Simulation summary

Compound  Space group  Theory  Index of refraction (GGA-PBEsol)  PBEsol birefringence
YCr(BO3)2  R-3  PBEsol, on the structure from r²SCAN+U, of the electrons alone, at long wavelengths  2.054  0.158
SrO₂  I4/mmm, no. 139  PBEsol, on the structure from r²SCANh, of the electrons alone, at long wavelengths  1.831  0.060